## the aqueous conversion of [Hf(C2H4NO2)2(OH)2(H2O)] (pentagonal bipyramidal, singlet, ligand bound by 2 amine N and 2 carboxyl O) to [Hf(C2H4NO2)(C2H5NO2)(OH)3] (octahedral, singlet, ligand bound by 1 amine N and 2 carboxyl O, protonated at amine N), balanced by liquid water; ligand, in any protonation state: glycinate
ωB97M-V/SMD//B3LYP-D4 with no outer waters results
remark: not checked against measurements
standard free energy change ΔG° at 25 °C: 2.0 kJ mol⁻¹